First-principles data

[scalar-relativistic MP2] an isolated pair of neutral Ne and Cd atoms, lowest electronic state found, relative to the separate atoms (remark: not checked against measurements): interaction potential at an internuclear distance of 1.1 Å = 56.00 eV, interaction potential at an internuclear distance of 1.2 Å = 35.81 eV, interaction potential at an internuclear distance of 1.3 Å = 22.98 eV, interaction potential at an internuclear distance of 1.4 Å = 14.89 eV, interaction potential at an internuclear distance of 1.5 Å = 9.781 eV, interaction potential at an internuclear distance of 1.6 Å = 6.536 eV